First-principles data

compound & symmetry & functional & result \\
\hline
orthorhombic Ni$_{2}$Sc$_{6}$Sn & Immm, No. 71 & r²SCAN & nearest neighbours (Ni–Ni) 2.46 Å; nearest neighbours (Sc–Ni) 2.50 Å; nearest neighbours (Sc–Sn) 2.89 Å \\
monoclinic Cs$_{2}$O$_{6}$PbPu & C2/m, No. 12 & r²SCAN & nearest neighbours (Pu–O) 1.90 Å; nearest neighbours (Pb–O) 2.05 Å; nearest neighbours (Cs–O) 3.07 Å \\
CsIr(PO4)2 & R-3 & r²SCAN & nearest neighbours (P–O) 1.49 Å; nearest neighbours (Ir–O) 1.95 Å; nearest neighbours (Cs–O) 3.12 Å \\
orthorhombic AgIn$_{2}$SbTe$_{2}$ & Cmc2$_{1}$, No. 36 & r2SCAN+rVV10 & nearest neighbours (Ag–Sb) 2.69 Å; nearest neighbours (In–Sb) 2.75 Å; nearest neighbours (Ag–Te) 2.81 Å \\
tetragonal tantalum digermanide (TaGe$_{2}$) & I4/mmm, No. 139 & r²SCAN & nearest neighbours (Ta–Ge) 2.76 Å \\
monoclinic Ga$_{3}$PtY$_{3}$ & C2/m, No. 12 & r²SCAN & nearest neighbours (Pt–Ga) 2.53 Å; nearest neighbours (Ga–Ga) 2.58 Å; nearest neighbours (Y–Ga) 3.02 Å; nearest neighbours (Y–Pt) 3.05 Å \\
ErCoGe2 & Cmcm & r²SCAN & nearest neighbours (Co–Ge) 2.23 Å; nearest neighbours (Er–Ge) 3.06 Å \\
Ga5Al2 & P4/mbm & r²SCAN & nearest neighbours (Ga–Al) 2.78 Å \\
Cs4Y2O4(O2) & C2/m & r²SCAN & nearest neighbours (O–O) 1.50 Å; nearest neighbours (Y–O) 2.19 Å; nearest neighbours (Cs–O) 2.79 Å \\
Sc5Ir6In & Immm & r²SCAN & nearest neighbours (Sc–Ir) 2.75 Å; nearest neighbours (Ir–In) 2.81 Å \\
tetragonal tantalum dioxide (TaO$_{2}$) & I4$_{1}$/amd, No. 141 & r²SCAN & nearest neighbours (Ta–O) 2.01 Å \\
triclinic AuClS & P$\bar{1}$, No. 2 & r2SCAN+rVV10 & nearest neighbours (S–S) 2.11 Å; nearest neighbours (Au–S) 2.29 Å; nearest neighbours (Au–Cl) 2.31 Å \\
tetragonal AgGaIn$_{2}$ & P4/mmm, No. 123 & r²SCAN & nearest neighbours (Ag–In) 3.02 Å; nearest neighbours (In–Ga) 3.14 Å \\
tetragonal Al$_{4}$Pd$_{2}$Zn & P4/mmm, No. 123 & r²SCAN & nearest neighbours (Pd–Al) 2.53 Å; nearest neighbours (Zn–Al) 2.69 Å \\
tetragonal Al$_{6}$HfTa & P4/mmm, No. 123 & r²SCAN & nearest neighbours (Al–Al) 2.74 Å; nearest neighbours (Hf–Al) 2.74 Å; nearest neighbours (Ta–Al) 2.74 Å \\
hexagonal In$_{12}$Ir$_{7}$Sr$_{2}$ & P$\bar{6}$, No. 174 & r²SCAN & nearest neighbours (Ir–In) 2.68 Å; nearest neighbours (Sr–In) 3.38 Å; nearest neighbours (Sr–Ir) 3.41 Å \\